{"compound": "Al2Ga2N3As", "space_group": "P3m1", "system": "neutral Ga-on-Al antisite (4-fold site), 32 atoms per supercell, pure elements as reference", "method": "PBEsol", "remark": "doubtful: it includes the strain energy of another functional's geometry", "defect formation energy [eV]": 1.5}
{"compound": "Chevrel-phase lanthanum molybdenum sulfide", "system": "neutral La-on-Mo antisite, 30 atoms per supercell, pure elements as reference", "method": "PBE", "defect formation energy [eV]": 0.2}
{"compound": "ordered Si0.125Ge0.875", "space_group": "Pmm2", "system": "neutral Ge vacancy defect (site 5 of 5), 32-atom simulation cell, Si-rich chemical potentials", "method": "rSCAN", "remark": "doubtful: it includes the strain energy of another functional's geometry", "defect formation energy [eV]": 3.7}
{"compound": "ordered Ge0.25Si0.75O2", "space_group": "Immm", "system": "neutral Ge-on-Si antisite (site 2 of 2), 48 atoms per supercell, pure elements as reference", "method": "LDA", "remark": "doubtful: it includes the strain energy of another functional's geometry", "defect formation energy [eV]": 3.3}
{"compound": "Ta5As4", "space_group": "I4/m", "system": "neutral Ta vacancy (12-fold site), 27-atom cell, As-rich", "method": "PET-MAD-S 1.6 (machine-learned potential)", "defect formation energy [eV]": 1.1}
{"compound": "GeSi2N4", "space_group": "Cc", "system": "neutral Si-on-Ge antisite, 28-atom cell, from the pure elements", "method": "MACE-MPA-0 (machine-learned potential)", "defect formation energy [eV]": -2.5}
{"compound": "ordered Sn0.1Si0.4Ge0.5", "space_group": "R3m", "system": "neutral Ge vacancy defect (site 4 of 5), 30 atoms per supercell, pure elements as reference", "method": "PET-OMat-S (machine-learned potential)", "defect formation energy [eV]": 2.5}
{"compound": "Fe2TeSO8F2", "space_group": "C2", "system": "neutral O interstitial, 28 atoms per supercell, pure elements as reference", "method": "r2SCAN", "remark": "doubtful: it includes the strain energy of another functional's geometry", "defect formation energy [eV]": 2.0}